crystal	symmetry	system	theory	remark	result
Ru6NbTa	P4/mmm	-	DFT-PBEsol	-	density of states within about 0.4 eV of the Fermi level 1.095 states/eV per atom; energy of mixing from NbRu3 and TaRu3 in the Pm-3m structure -0.556 meV/atom
ScIn2Te4	C2/m	-	GAM	-	density of states within about 0.4 eV of the Fermi level 0.473 states/eV per atom
Al3Ru8Ti5	P2/m	neutral Ru vacancy defect (v(Ru)) (next to 6 Ru and 8 Ti), periodic cell with 32 atoms	DFT-HSE06	-	density of states within about 0.4 eV of the Fermi level 0.340 states/eV per atom
Pd13Te3	Fd-3m	Ni at the Pd position (Ni(Pd)) (next to 1 Te), on 1 of 26 sublattice sites	HISS	-	density of states within about 0.4 eV of the Fermi level 0.404 states/eV per atom
AuYSi	Pnma	neutral H interstitial (H(i)), periodic cell with 24 atoms	DFT-r2SCAN	-	density of states within about 0.4 eV of the Fermi level 0.346 states/eV per atom
Cu3SbS4	P-43m	-	DFT-PBEsol	-	density of states within about 0.4 eV of the Fermi level 0.358 states/eV per atom
Al8Mn4Y	I4/mmm	-	DFT (LDA)	-	density of states within about 0.4 eV of the Fermi level 0.707 states/eV per atom
Zn2Ag3F8	C2/m	-	HSE12s	-	density of states within about 0.4 eV of the Fermi level 0.303 states/eV per atom
Sc6Sb2As3Te	C2/m	neutral native Sc interstitial (Sc(i)), periodic cell with 36 atoms	DFT-PBEsol	-	density of states within about 0.4 eV of the Fermi level 0.411 states/eV per atom
α-tungsten diphosphide	-	Bi at the W position (Bi(W)), on 1 of 12 sublattice sites	DFT-PBEsol	-	density of states within about 0.4 eV of the Fermi level 0.350 states/eV per atom
Al7Ni5Pt2	P2/m	-	DFT-HSE06	-	density of states within about 0.4 eV of the Fermi level 0.281 states/eV per atom
In4Sc4Y5	P-1	Hf at the Sc position (Hf(Sc)), on 1 of 8 sublattice sites	optB88-vdW	-	density of states within about 0.4 eV of the Fermi level 1.106 states/eV per atom
Rh2BaB2	I4/mmm	neutral Rh vacancy defect (v(Rh)), periodic cell with 25 atoms	DFT-r2SCAN	-	density of states within about 0.4 eV of the Fermi level 0.346 states/eV per atom
Cs2AgPbCl6	I4/mmm	neutral Cs vacancy, 40-atom cell	DFT-PBEsol	-	density of states within about 0.4 eV of the Fermi level 0.185 states/eV per atom
SnY3Te2	C2/c	P at the Te position (P(Te)) (site 2 of 2), on 1 of 12 sublattice sites	GAM	-	density of states within about 0.4 eV of the Fermi level 0.319 states/eV per atom
AlGa4Zn3Ca2	P-4m2	neutral Zn vacancy defect (v(Zn)) (8-fold site), periodic cell with 30 atoms	DFT-PBEsol	-	density of states within about 0.4 eV of the Fermi level 0.333 states/eV per atom
Zr8C3N4	C2/m	neutral C vacancy defect (v(C)) (site 1 of 2), periodic cell with 30 atoms	DFT-PBEsol	-	density of states within about 0.4 eV of the Fermi level 0.302 states/eV per atom
W3ReS4Se4	Pmm2	-	r²SCAN+D3(BJ)	-	density of states within about 0.4 eV of the Fermi level 0.187 states/eV per atom; spin polarisation near the Fermi level 11.39 %; largest spin moment on one atom 0.362 μB
BaIrGa2	P63/mmc	-	DFT-PBEsol	-	density of states within about 0.4 eV of the Fermi level 0.702 states/eV per atom
Fe2NbSr3O9	P-3m1	neutral Sr vacancy defect (v(Sr)) (site 2 of 2), periodic cell with 45 atoms	r²SCAN+rVV10	-	density of states within about 0.4 eV of the Fermi level 0.097 states/eV per atom; spin polarisation near the Fermi level 32.14 %; net spin moment of the cell 24.99 μB; largest spin moment on one atom 3.638 μB
RuSc6Te2	P31m	Se at the Te position (Se(Te)), on 1 of 6 sublattice sites	optPBE-vdW	-	density of states within about 0.4 eV of the Fermi level 0.968 states/eV per atom
Ti4Cu4Al23Ga	Fmmm	-	DFT-PBEsol	-	density of states within about 0.4 eV of the Fermi level 0.368 states/eV per atom
InSc2Mg	Pmmm	neutral native Mg interstitial (Mg(i)), periodic cell with 32 atoms	TM	-	density of states within about 0.4 eV of the Fermi level 0.869 states/eV per atom
In4SnMgSe8	R3m	-	DFT-r2SCAN	-	density of states within about 0.4 eV of the Fermi level 0.192 states/eV per atom
WNb2Hf2C5	R3m	-	r²SCAN+D3(BJ)-ATM	-	density of states within about 0.4 eV of the Fermi level 0.270 states/eV per atom
Nb7BaO9	P4/mmm	-	r²SCAN+D3(BJ)	-	density of states within about 0.4 eV of the Fermi level 0.247 states/eV per atom
cubic perovskite MoBaO3	Pm-3m	-	r²SCAN+D3(BJ)+SOC	-	density of states within about 0.4 eV of the Fermi level 0.401 states/eV per atom
WMn2	Fd-3m	-	DFT-HSE06	-	density of states within about 0.4 eV of the Fermi level 0.856 states/eV per atom
Mo2W3Nb2	R-3m	neutral W vacancy defect (v(W)) (next to 6 Mo and 2 W), periodic cell with 28 atoms	DFT-PBEsol	-	density of states within about 0.4 eV of the Fermi level 0.630 states/eV per atom
A15 V3Ge	Pm-3n	Re at the Ge position (Re(Ge)), on 1 of 8 sublattice sites	DFT-HSE06	-	density of states within about 0.4 eV of the Fermi level 0.769 states/eV per atom
K2Na3LiNi2O4	C222	-	DFT-r2SCAN	doubtful: the average over energy may be far from the value at the Fermi level itself, and can even change the other way	density of states within about 0.4 eV of the Fermi level 0.448 states/eV per atom
PdTa2S4TeSe	Cm	-	DFT (LDA)	-	density of states within about 0.4 eV of the Fermi level 0.168 states/eV per atom